α-alumina (R-3c), pair made of calcium on the aluminum site and the copper interstitial (Ca_Al–Cu_i), charge +1, spin 1/2, about C1 symmetry, nucleus: Cu with 6 O at 1.86 to 2.03 Å and 2 Al at 2.23 to 2.27 Å, part of the defect and with the most spin by HSE06 hybrid DFT (remark: transition-metal guests' couplings missed their lab check; much of the isotropic part may be the PAW potential's error; the orbital term is left out, and may be large) → isotropic ⁶³Cu hyperfine coupling a -200 MHz